First-principles data

Cs8In11I (space group R-3c) by r²SCAN+rVV10 -> net magnetic moment μ 0.0 μB per atom
Mn2CoZn (space group P1) by DFT (r2SCAN) (remark: the magnetic order is undecided) -> net magnetic moment μ 0.6 μB per atom
Co10SnB3 (space group Fm-3m) by DFT (r2SCAN) -> net magnetic moment μ 0.8 μB per atom
Al3WO6 (space group R32) by DFT (r2SCAN) -> net magnetic moment μ 0.0 μB per atom